At the GGA-PBEsol level, hexagonal WN (tungsten mononitride) (P6$_3$mc, hexagonal) shows a density of states within about 0.2 eV of the Fermi level of 0.680 states/eV per atom, a mean Fermi velocity of 3.584 10⁵ m/s and an energy relative to the NiAs type structure of 186.1 meV/atom.
According to r2SCAN meta-GGA, tetragonal B$_2$Hf$_2$Pt$_3$Rh$_3$ (P4mm, tetragonal) has a density of states within about 0.2 eV of the Fermi level of 0.317 states/eV per atom.
According to GGA-PBEsol, orthorhombic Co$_5$RhW$_2$ (Amm2, orthorhombic) has a density of states within about 0.2 eV of the Fermi level of 0.709 states/eV per atom, a spin polarisation near the Fermi level of -9.59 % and a largest spin moment on one atom of 0.444 μB.
At the GGA-PBE level, hexagonal Ru$_2$Sc$_3$ (P6$_3$/m, hexagonal) (remark: doubtful) shows a density of states within about 0.2 eV of the Fermi level of 0.503 states/eV per atom.
According to LDA+SOC, cubic As$_2$K (Fd$\bar{3}$m, cubic) (remark: doubtful) has a density of states within about 0.2 eV of the Fermi level of 0.738 states/eV per atom.
At the GGA-PBEsol level, a sheet of GaSbSeTe2 shows a density of states within about 0.2 eV of the Fermi level of 0.350 states/eV per atom.
According to GGA-PBEsol, orthorhombic Cd$_5$Ga$_3$ (Pmmm, orthorhombic) (+3% biaxial (010) strain at constant perpendicular cell length) (remark: doubtful) has a density of states within about 0.2 eV of the Fermi level of 0.352 states/eV per atom and an energy relative to the unstrained cell of 11.99 meV/atom.
According to GGA-PBEsol, hexagonal CrP (chromium phosphide) (P6$_3$/mmc, hexagonal) has a density of states within about 0.2 eV of the Fermi level of 0.606 states/eV per atom.
At the DFT-LDA level, MoPt2-type Ni$_2$V ([100] axis strained by +2%, remaining dimensions unchanged) shows a density of states within about 0.2 eV of the Fermi level of 0.866 states/eV per atom and a mean Fermi velocity of 3.446 10⁵ m/s.
At the r²SCAN+D3(BJ) level, tetragonal Cu$_2$FN (P$\bar{4}$m2, tetragonal) shows a density of states within about 0.2 eV of the Fermi level of 0.327 states/eV per atom and a mean Fermi velocity of 3.544 10⁵ m/s.
At the DFT-LDA level, monoclinic IrRu$_3$Si$_4$ (Pm, monoclinic) shows a density of states within about 0.2 eV of the Fermi level of 0.493 states/eV per atom.
According to GGA-PBEsol, hexagonal C$_2$MoSi (P6$_3$mc, hexagonal) has a density of states within about 0.2 eV of the Fermi level of 0.350 states/eV per atom.